Computed values

Sc3Se2S (Immm); r2SCAN+rVV10; G: 51 GPa; modulus of elasticity: 130 GPa
Mg7Zn16BiAs16 (C2/m); r2SCANh; magnetic moment: 0.0 μ_B/atom
Zr2Ga3 (Fdd2), (100) surface; r2SCAN+rVV10; γ_surf: 1.9 J m-2
V5Ga2C3 (R-3m), dilute Se impurity; r2SCAN meta-GGA; C-site substitutional solution enthalpy of Se: 3.29 eV; enthalpy of solution of Se substituting for C at the solubility limit: 4.51 eV; volume change per Se atom substituting for C: 14.5 Å³
Sr12Bi12O32(SO4) (P1), spin-paired calculation; r2SCAN meta-GGA; density: 6.92 g cm⁻³; energy of cohesion: 4.51 eV/atom
Ag2CdSnTe3S (P1); r2SCAN+rVV10; bulk modulus B: 45 GPa
Zr4TiSiSb2(210) (I4/mcm); r2SCAN+rVV10; γ_surf: 1.9 J m-2
Sr2Bi2O5 (Pnma); r2SCAN meta-GGA; density: 6.55 g cm⁻³; energy relative to competing phases: -26 meV atom⁻¹; energy of cohesion: 4.61 eV/atom [experiment: Sr2Bi2O5 (phase not stated): density = 6.628 g/cm³ (from XRD lattice parameters)]
KSr4(BO3)3 (Ama2); r2SCAN meta-GGA; density: 4.13 g cm⁻³; energy relative to competing phases: -31 meV atom⁻¹; energy of cohesion: 6.06 eV/atom [experiment: density = 4.143 g/cm³ (powder, X-ray density, X-ray diffraction)]
K2ZnSnTe4 (I-42m); r2SCAN meta-GGA; volume: 34 A^3/atom
Pd5B2 (C2/c), (100) surface; RPA, on RPBE's structures; ΔE_H* (RPA): -0.17 eV; RPA adsorption energy of CO: -0.99 eV; adsorption energy difference (H minus CO) in the random phase approximation: 0.82 eV
Na2UTiO6 (R3); r2SCAN meta-GGA; G: 28 GPa; modulus of elasticity: 75 GPa
Ti3SbN(100) (Pm-3m), slab: large; r2SCAN meta-GGA; E_ads(H) from r2SCAN: -1.003 eV
CsLaZnTe3 (Cmcm); HSEsol; calculated energy gap: 2.2 eV [experiment: band gap = 2.12 eV (orthorhombic, approximate)]
Ca3ZnMnO6 (R-3c); r2SCAN meta-GGA; magnetic moment: 0.0 μ_B/atom
Sc4InN3 (P6_3/mmc); r2SCAN, for its lowest face; surface energy: 1.47 J m-2; workfunction ϕ: 3.05 eV
Ta4MoFe (P4/mmm); r2SCAN meta-GGA; magnetic moment: 0.0 μ_B/atom
Zr5Mo(100) (C2/m); r2SCAN meta-GGA; workfunction: 3.2 eV
MgZn2(AsO4)2 (P2_1/c); r2SCAN meta-GGA; volume: 13 A^3/atom
HfIrZn (Pnma); r2SCAN meta-GGA; enthalpy of formation: -0.7 eV/atom
NbPt3 (Pmmn), (102) surface; r2SCAN+rVV10; workfunction: 5.1 eV
PbMg7Cd24Te32(100) (Fmm2); r2SCAN meta-GGA; γ_surf: 0.3 J m-2
Ta2Nb2C3 (C2/m); r2SCAN meta-GGA; volume: 12 A^3/atom
As2SeS2 (R-3m); HSE06 hybrid DFT; calculated energy gap: 1.2 eV [experiment: As2SeS2 (amorphous): optical gap = 1.79 eV (298 K, photon energy where absorption coefficient is about 8 cm-1, optical transmission)]